Compound  Case  Theory  Remark  Result
clean RuAl(110)  surface Ru atom (bonded to H, 6 Al and 4 Ru, and to C of the adsorbate; 0.1 Å above the adsorbate-free surface's top heavy atom) beside reacted HCOOH (split into CHO2 (on Al and Ru) and H (on Ru)), 1.00 nm⁻² coverage  PBEsol ΔSCF on r2SCAN+rVV10 geometries  its lab check passed, but had no case like this; its calibration, in a metal, may not carry over; other products may be lower  Ru 3d5/2 BE (vs. EF, one-point calibration to experiment) 279.13 eV
pristine Ru(0001)  surface Ru atom (bonded to H and 9 Ru, and to Si of the adsorbate; 0.1 Å above the adsorbate-free surface's top heavy atom; one of 2 alike) beside the adsorbed product of the step SiH3(NiPr2) → SiH3* + NiPr2*, 0.99 nm⁻² coverage  PBEsol ΔSCF on r2SCAN+rVV10 geometries  its lab check passed, but had no case like this; the product may have lower forms  Ru 3d5/2 BE (vs. EF, one-point calibration to experiment) 279.80 eV; Ru 3d5/2 BE shift from the substrate signal -0.20 eV